Computed values

r2SCAN+rVV10 gives the reaction Al-O + H2 → Al-H + H-O of one molecule with one Al-O bond in LaAlO3 (amorphous) (at one 1.78 Å bond picked for a low transition state, with the attacked Al bonded to 4 O, and the leaving O to 3 Al and 1 La at angles of 91°, 92° and 175° to the bond, with the molecule beside it, before it reacts) (remark: a learned potential made the glass) a distance from the attacked Al to the leaving O of 1.78 Å, a distance from the attacked Al to the molecule's attacking H of 3.21 Å, a distance from the molecule's attacking H to the transferred H of 0.75 Å and a distance from the leaving O to the transferred H of 2.88 Å.